DFT results

When a sheet of Nb3SnS8 is calculated with PBE, the density of states within about 0.4 eV of the Fermi energy is 0.470 states/eV per atom.
When ordered AlP0.8As0.2 (space group Imm2) is calculated with PET-OMAD-S (machine-learned potential) (remark: without LO-TO splitting), the ω_max(Γ) is 439 1/cm.
We ran PBEsol on ordered AgTa0.5Nb0.5O3 (space group R-3) and found that its a-axis length is 5.469 Å, its c is 13.82 Å, its D_calc is 8.145 g/cm3, its average nearest-neighbor distance is 2.063 Å and its minimum distance between any two atoms is 1.990 Å.
When a nanosheet of 1T-TiSe2 (3L) is calculated with SCAN, the density of states within about 0.2 eV of the Fermi energy is 0.220 states/eV per atom.
We ran r2SCAN on As_C in MoCSi (space group I4mm) (1 in every 9 substituted) and found that its substitution energy is -1.9 eV.
When Ga_Si (next to 4 Si and 4 Ti) in ordered Zr0.25Ti0.75Si2 (space group Amm2) (1 in every 24 substituted) is calculated with PBEsol, the density of states within about 0.4 eV of the Fermi energy is 0.274 states/eV per atom.
We ran PBEsol on FeNi2C (space group Cc) and found that its mean nearest-neighbour (NN) distance of nickel for a coordination number of 2 is 1.874 Å and its mean nearest-neighbour (NN) distance of iron for a coordination number of 2 is 1.866 Å.
We ran PBEsol on MgAs2O6 (space group P42/mnm) and found that its volume per atom is 10 Å^3/atom.